At the r2SCAN+rVV10 level, tetragonal (P4mm) PbTiO<sub>3</sub>(001) sandwiched between SrO-terminated SrVO<sub>3</sub>(001) electrodes under short-circuit conditions (17 cation planes thick, ending in TiO2, cubic perovskite SrVO3 strained to fit the film, abrupt single-domain model, at the interface that the polarization points away from) (remark: not checked against measurements) shows an areal density of Ti(film)–O(electrode) contacts of 6.6 per nm², a length of the shortest contact between titanium in the film and oxygen in the electrode of 2.25 Å, an average Ti(film)–O(electrode) bond length of 2.25 Å, an areal density of O(film)–Sr(electrode) contacts of 26.6 per nm², a length of the shortest contact between oxygen in the film and strontium in the electrode of 2.59 Å and an average O(film)–Sr(electrode) bond length of 2.59 Å.

At the r2SCAN+rVV10 level, tetragonal (P4mm) BaTiO<sub>3</sub>(001) sandwiched between SrO-terminated SrRuO<sub>3</sub>(001) electrodes under short-circuit conditions (17 cation planes thick, ending in TiO2, at -2.2% biaxial strain, cubic perovskite SrRuO3 strained to fit the film, abrupt single-domain model, at the interface that the polarization points toward) (remark: not checked against measurements) shows an areal density of Ti(film)–O(electrode) contacts of 6.6 per nm², a length of the shortest contact between titanium in the film and oxygen in the electrode of 1.82 Å, an average Ti(film)–O(electrode) bond length of 1.82 Å, an areal density of O(film)–Sr(electrode) contacts of 26.6 per nm², a length of the shortest contact between oxygen in the film and strontium in the electrode of 2.84 Å and an average O(film)–Sr(electrode) bond length of 2.84 Å.

At the r2SCAN+rVV10 level, tetragonal (P4mm) PbTiO<sub>3</sub>(001) sandwiched between SrO-terminated SrNbO<sub>3</sub>(001) electrodes under short-circuit conditions (17 cation planes thick, ending in TiO2, cubic perovskite SrNbO3 strained to fit the film, abrupt single-domain model, at the interface that the polarization points away from) (remark: not checked against measurements) shows an areal density of Ti(film)–O(electrode) contacts of 6.6 per nm², a length of the shortest contact between titanium in the film and oxygen in the electrode of 2.46 Å, an average Ti(film)–O(electrode) bond length of 2.46 Å, an areal density of O(film)–Sr(electrode) contacts of 26.6 per nm², a length of the shortest contact between oxygen in the film and strontium in the electrode of 2.50 Å and an average O(film)–Sr(electrode) bond length of 2.50 Å.

According to r2SCAN+rVV10, a shorted capacitor of tetragonal (P4mm) PbTiO3 (001) between SrO-ended SrMoO3(001) electrodes (17 cation planes thick, ending in TiO2, cubic perovskite SrMoO3 strained to fit the film, abrupt single-domain model, at the interface that the polarization points toward) (remark: not checked against measurements) has an areal density of Ti(film)–O(electrode) contacts of 6.6 per nm², a length of the shortest contact between titanium in the film and oxygen in the electrode of 1.89 Å, an average Ti(film)–O(electrode) bond length of 1.89 Å, an areal density of O(film)–Sr(electrode) contacts of 26.6 per nm², a length of the shortest contact between oxygen in the film and strontium in the electrode of 2.77 Å and an average O(film)–Sr(electrode) bond length of 2.77 Å.

According to r2SCAN+rVV10, tetragonal (P4mm) BaTiO<sub>3</sub>(001) sandwiched between LaO-terminated LaNiO<sub>3</sub>(001) electrodes under short-circuit conditions (17 cation planes thick, ending in TiO2, cubic perovskite LaNiO3 strained to fit the film, abrupt single-domain model, at the interface that the polarization points away from) (remark: not checked against measurements) has an areal density of Ti(film)–O(electrode) contacts of 6.4 per nm², a length of the shortest contact between titanium in the film and oxygen in the electrode of 1.91 Å, an average Ti(film)–O(electrode) bond length of 1.91 Å, an areal density of O(film)–La(electrode) contacts of 25.4 per nm², a length of the shortest contact between oxygen in the film and lanthanum in the electrode of 2.78 Å and an average O(film)–La(electrode) bond length of 2.78 Å.

At the r2SCAN+rVV10 level, a shorted capacitor of tetragonal (P4mm) PbTiO3 (001) between SrO-ended SrRuO3(001) electrodes (17 cation planes thick, ending in TiO2, cubic perovskite SrRuO3 strained to fit the film, abrupt single-domain model, at the interface that the polarization points away from) (remark: not checked against measurements) shows an areal density of Ti(film)–O(electrode) contacts of 6.6 per nm², a length of the shortest contact between titanium in the film and oxygen in the electrode of 2.11 Å, an average Ti(film)–O(electrode) bond length of 2.11 Å, an areal density of O(film)–Sr(electrode) contacts of 26.6 per nm², a length of the shortest contact between oxygen in the film and strontium in the electrode of 2.62 Å and an average O(film)–Sr(electrode) bond length of 2.62 Å.